First-principles data

Q: What does PBE+D3 give for the (0001) surface of β-Si3N4 (space group P63/m) (7.3 Å film) (remark: doubtful: it includes the strain energy of another functional's geometry)?
A: The specific surface energy is 2.95 J m-2.
As measured, Si3N4 (phase not stated) has a mean surface energy of 1.8 J/m² (clean powder).

Task: estimate the r2SCAN+D3(BJ) result for In2GaAs2Sb(010) (space group Imm2, #44) (12.9 Å slab) (remark: doubtful: it includes the strain energy of another functional's geometry).
Answer: specific surface energy 0.71 J m-2

Task: estimate the MACE-MPA-0+D3(BJ) (machine-learned potential) result for rock-salt KCl(001) (9.4 Å slab).
Answer: specific surface energy 0.24 J m-2
Experiment gives it a surface energy of 0.11 J/m² ((001) face, extrapolated to 0 K, cleavage or contact angle).

Q: What does PBE give for HfSnO4(010) (space group Pnc2, #30) (7.3 Å slab)?
A: The specific surface energy is 1.74 J m-2.

Q: What does PBE give for Fe4Ni(110) (space group I4/m, #87) (13.5 Å slab)?
A: The specific surface energy is 2.61 J m-2.

Q: What does r²SCAN give for NiZnAs2Te2(100) (space group Pmn21, #31) (4.3 Å slab) (remark: doubtful: it includes the strain energy of another functional's geometry)?
A: The specific surface energy is 0.31 J m-2.

Q: What does PBE give for the (001) surface of Ag (space group Fm-3m) (10.1 Å film) (remark: doubtful: it includes the strain energy of another functional's geometry)?
A: The specific surface energy is 0.79 J m-2.
In the lab, Ag (Fm-3m) shows a mean surface energy of 1.14 J/m² (crystal-vapor).

Task: estimate the PBE result for the (0001) surface of NiSi2 (space group P-3m1) (10.6 Å film) (remark: doubtful: it includes the strain energy of another functional's geometry).
Answer: specific surface energy 1.42 J m-2

Task: estimate the PET-MAD-S 1.6 (machine-learned potential) result for WMo(010) (space group Cmmm, #65) (13.5 Å slab).
Answer: specific surface energy 3.24 J m-2

Q: What does PET-OMat-S (machine-learned potential) give for hexagonal ZnTe(11-20) (space group P63mc, #186) (6.4 Å slab)?
A: The specific surface energy is 0.21 J m-2.
Experiment gives ZnTe (F-43m) a surface energy of 0.56 J/m² ((110) face, fracture energy, fracture experiments).

Q: What does PBE give for corundum-type In2O3(0001) (7.3 Å slab)?
A: The specific surface energy is 0.99 J m-2.

Q: What does WC give for the (11-20) surface of CdSiN2 (space group R3m) (9.5 Å film) (remark: doubtful: it includes the strain energy of another functional's geometry)?
A: The specific surface energy is 0.53 J m-2.

Task: estimate the r²SCAN result for half-Heusler YPtSb(110) (13.8 Å slab).
Answer: specific surface energy 1.25 J m-2

Q: What does PBE give for TlInS2-II(11-20) (7.7 Å slab) (remark: doubtful: it includes the strain energy of another functional's geometry)?
A: The specific surface energy is 0.14 J m-2.

Q: What does PBE give for anti-NiAs-type NbN(10-10) (5.2 Å slab)?
A: The specific surface energy is 2.11 J m-2.

Q: What does PBE give for MnP-type NiGe(100) (5.4 Å slab)?
A: The specific surface energy is 1.54 J m-2.

Q: What does PBE give for CsRbTiF6(11-20) (space group P3m1, #156) (6.0 Å slab) (remark: doubtful: it includes the strain energy of another functional's geometry)?
A: The specific surface energy is 0.25 J m-2.

Task: estimate the TPSS result for SnGe4SeTe4(11-20) (space group R3m, #160) (4.2 Å slab) (remark: doubtful: it includes the strain energy of another functional's geometry).
Answer: specific surface energy 0.17 J m-2

Task: estimate the PBEsol result for ZrGeO4(010) (space group Cmmm, #65) (10.0 Å slab).
Answer: specific surface energy 1.26 J m-2

Q: What does PBEsol give for the (11-20) surface of TaNbCN (space group P3m1) (4.5 Å film)?
A: The specific surface energy is 3.26 J m-2.

Q: What does PET-OMAD-S (machine-learned potential) give for GeSiO4(100) (space group P-421m, #113) (6.5 Å slab)?
A: The specific surface energy is 1.13 J m-2.

Q: What does r²SCAN give for Al3InP2Sb2(010) (space group Cm, #8) (10.6 Å slab) (remark: doubtful: it includes the strain energy of another functional's geometry)?
A: The specific surface energy is 0.67 J m-2.

Q: What does LDA give for TaNbC2(110) (space group P4/mmm, #123) (4.5 Å slab) (remark: doubtful: it includes the strain energy of another functional's geometry)?
A: The specific surface energy is 2.10 J m-2.

Task: estimate the PET-OMAD-S+D3(BJ) (machine-learned potential) result for the (11-20) surface of BeCdZnSe3 (space group P3m1) (5.9 Å film).
Answer: specific surface energy 0.60 J m-2

Q: What does r2SCAN+rVV10 give for MgSnN2(11-20) (space group R3m, #160) (5.1 Å slab) (remark: doubtful: it includes the strain energy of another functional's geometry)?
A: The specific surface energy is 1.73 J m-2.

Task: estimate the PET-OMAD-S (machine-learned potential) result for tetragonal SrTiO3(100) (space group I4/mcm, #140) (8.2 Å slab).
Answer: specific surface energy 1.11 J m-2

Q: What does PET-OMat-S (machine-learned potential) give for the (111) surface of AuSn2 (space group Fm-3m) (7.7 Å film)?
A: The specific surface energy is 0.31 J m-2.

Task: estimate the r2SCAN+rVV10 result for YAuGe(11-20) (space group P63mc, #186) (4.4 Å slab) (remark: doubtful: it includes the strain energy of another functional's geometry).
Answer: specific surface energy 1.50 J m-2

Q: What does PBE give for Sc2TiSiO7(010) (space group Cm, #8) (13.2 Å slab)?
A: The specific surface energy is 1.16 J m-2.

Q: What does MACE-MPA-0 (machine-learned potential) give for WCr2P3(11-20) (space group P-6m2, #187) (6.2 Å slab)?
A: The specific surface energy is 2.11 J m-2.

Q: What does PET-OMat-S (machine-learned potential) give for NiAg3(111) (space group Pm-3m, #221) (9.2 Å slab)?
A: The specific surface energy is 0.90 J m-2.

Task: estimate the PET-MAD-S 1.6 (machine-learned potential) result for epsilon-Bi2O3(001) (space group Pccn, #56) (5.6 Å slab).
Answer: specific surface energy 0.84 J m-2